## Mn2SiTeO7 [Cm], -2.4% biaxial strain in the (001) plane
PET-OMat-S (machine-learned potential) results
strain energy: 8.116 meV/atom
average in-plane stress (tensile positive): -4.517 GPa

## trigonal ordered Cd0.8Hg0.2Se [P3m1], (0001) plane strained biaxially by -1.2%
Stillinger-Weber (force field) results
strain energy: 2.744 meV/atom
average in-plane stress (tensile positive): -1.339 GPa

## monoclinic ordered NiGe0.5Si0.5 [P2_1], (001) plane strained biaxially by +0.5%
PET-MAD-S 1.6 (machine-learned potential) results
remark: doubtful: it relaxed to a cell whose proportions differ from the given one's by over 8%
strain energy: 0.136 meV/atom
average in-plane stress (tensile positive): 0.325 GPa

## monoclinic lutetium scandium tantalum oxide (LuScTa2O8) [Cm], -1% [100] uniaxial strain
PW91 results
strain energy: 0.880 meV/atom
applied uniaxial stress (σ > 0 for tension): -1.747 GPa

## trigonal cadmium mercury zinc sulfide (CdHgZnS3) [P3m1], sheared by +6.75% between the [1-100] and [11-20] axes
CHGNet 0.3.0 (machine-learned potential) results
strain energy: 3.205 meV/atom
shearing stress: 0.684 GPa

## cubic perovskite strontium titanate, +1.5% [111] uniaxial strain
optB88-vdW results
strain energy: 2.396 meV/atom
applied uniaxial stress (σ > 0 for tension): 4.271 GPa

## In5Sb4Bi [R3m], +2.4% biaxial strain in the (0001) plane
PBEsol results
strain energy: 10.05 meV/atom
average in-plane stress (tensile positive): 1.801 GPa

## trigonal gallium aluminum nitride (Ga2AlN3) [P3m1], (10-10) plane strained biaxially by +0.8%
PBEsol results
strain energy: 1.643 meV/atom
average in-plane stress (tensile positive): 3.082 GPa